We ran DFT-r2SCAN on orthorhombic intermetallic Hf2ZrScNb4 (space group Cmm2, orthorhombic) (2/2 superlattice) and found that its E_form is 0.1 eV/atom. We ran SevenNet-l3i5 (machine-learned potential) on monoclinic intermetallic MoWPt4Co2 (space group C2/m, monoclinic) (2/2 superlattice) and found that its E_form is -0.3 eV/atom.